Computed values

HSE12 run on (100) monoclinic cesium barium iodide Cs2BaI4 surface in #12, 13.4 Å slab finished: electron affinity χ = 1.43 eV
LDA run on monoclinic Ge2SSe in #14, sheet, 1 ML finished: electron affinity χ = 3.68 eV
HSE06+D3 run on rhombohedral zirconium titanium sulfide Zr3TiS8 in #166, sheet, thickness of 2 layers finished: electron affinity χ = 5.44 eV
PBEsol run on Ga5PAs3Sb in R3m, (11-20) surface, 4.0 Å film finished: electron affinity χ = 3.76 eV
r2SCAN+D4 run on ZnPSeS2 in C2/m, sheet, 1 layer finished: electron affinity χ = 3.68 eV
LDA run on (11-20) rhombohedral cadmium cyanamide surface in #166, 8.8 Å slab finished: electron affinity χ = 3.23 eV
HSE06 run on (010) monoclinic silver zinc gallium telluride AgZnGaTe3 surface in #8, 10.8 Å slab finished: electron affinity χ = 3.55 eV
MS-B86bl run on (110) tetragonal In2AsSb surface in #122, 8.9 Å slab finished: electron affinity χ = 3.78 eV
BLYP run on (001) monoclinic cesium gold selenide CsAuSe3 surface in #15, 7.1 Å slab finished: electron affinity χ = 2.75 eV
r2SCAN run on (010) monoclinic Al2B2N3As surface in #8, 5.3 Å slab finished: electron affinity χ = 3.68 eV
PBEsol run on (001) orthorhombic strontium indium phosphide Sr3In2P4 surface in #58, 6.4 Å slab finished: electron affinity χ = 3.84 eV
LDA run on (010) monoclinic ZnSnAsSb surface in #9, 8.6 Å slab finished: electron affinity χ = 4.48 eV